Calculated properties

aluminum- and titanium-doped Pca2_1 Hf0.5Zr0.5O2 with the two dopants on 6.25% and 3.12% of the cation sites respectively and 1.56% of the O sites vacant for charge compensation, stress-free, one quasi-random Zr15Hf14Al2TiO63 cell, single domain, axis 1 the long one and 3 along the polarization as counted from fluorite / HSE06 (remark: not checked against measurements) / effective piezoelectric coefficient d33,f of a clamped film along c -3.87 pm/V
polar orthorhombic HfO2 (space group Pca2_1) with 6.25% of the cations replaced by Al and 3.12% by W, stress-free, one quasi-random Hf29Al2WO64 cell, single domain, axis 1 the long one and 3 along the polarization as counted from fluorite / LDA (remark: not checked against measurements) / effective piezoelectric coefficient d33,f of a clamped film along c -4.16 pm/V
HfO2:Lu (Pca2₁, 6.25% cation-site substitution, 1.56% of O sites vacant for charge balance), (001) film at +2% biaxial strain, one quasi-random Hf30Lu2O63 cell, single domain, axis 1 the long one and 3 along the polarization as counted from fluorite / r2SCAN (remark: not checked against measurements) / out-of-plane d33,f of a substrate-clamped film -5.37 pm/V